Computed values

Task: estimate the r2SCAN with HSE06's shift result for amorphous arsenic-antimony-tellurium (33 at.% As, 12 at.% Sb and 55 at.% Te) (remark: a learned potential made the glass).
Answer: refractive index at 1550 nm 4.612

Task: estimate the r2SCAN with HSE06's shift result for amorphous Si58Y28Li14 oxide (remark: a learned potential made the glass).
Answer: computed Tauc gap 6.52 eV and refractive index at 633 nm 1.652

Q: What does r2SCAN+rVV10 give for a-Hf14.7Zr3.7Te15O66.7 (remark: a learned potential made the glass)?
A: The density is 6.831 g/cm³, the Young's modulus is 73.3 GPa, the mean coordination of the cations is 5.28, the mean bond length is 2.059 Å and the formation energy is -2.52 eV/atom.

Task: estimate the r2SCAN+rVV10 result for amorphous Hf53Al27Zr20 oxide (remark: a learned potential made the glass).
Answer: density 7.287 g/cm³, Young's modulus 151 GPa, mean coordination of the cations 6.00, mean bond length 2.050 Å and formation energy -3.58 eV/atom

Task: estimate the r2SCAN+rVV10 result for a-Si17.5Al10.2Zr7.4O65 (remark: a learned potential made the glass).
Answer: density 3.162 g/cm³, Young's modulus 90.4 GPa, mean coordination of the cations 4.47, mean bond length 1.806 Å and formation energy -3.15 eV/atom

Q: What does r2SCAN with HSE06's shift give for a-Hf19.3Ge10Si4O66.7 (remark: a learned potential made the glass)?
A: The computed Tauc gap is 5.41 eV and the refractive index at 633 nm is 1.894.

Task: estimate the r2SCAN with HSE06's shift result for amorphous Hf90Ge5Te5 oxide (remark: a learned potential made the glass).
Answer: computed Tauc gap 4.87 eV and refractive index at 633 nm 2.085

Q: What does r2SCAN with HSE06's shift give for amorphous B70H30 at 2.133 g/cm³ (remark: a learned potential made the glass; this method failed a lab check: refractive index)?
A: The refractive index at 633 nm is 2.783.

Task: estimate the r2SCAN with HSE06's shift result for a-Sn16.7In14.8Zn6.5O62 (remark: a learned potential made the glass).
Answer: refractive index at 633 nm 2.104

Task: estimate the r2SCAN meta-GGA result for amorphous nickel-nitrogen (84 at.% Ni and 16 at.% N) (remark: a learned potential made the glass).
Answer: density 8.283 g/cm³, mean coordination 11.1, mean bond length 2.426 Å and formation energy 0.156 eV/atom

Q: What does r2SCAN meta-GGA give for amorphous Ti49Ta29Nb22 oxide (remark: a learned potential made the glass)?
A: The static dielectric constant is 23.4.

Task: estimate the r2SCAN meta-GGA result for amorphous Si48B18Zn18K16 oxide (remark: a learned potential made the glass).
Answer: static dielectric constant 5.80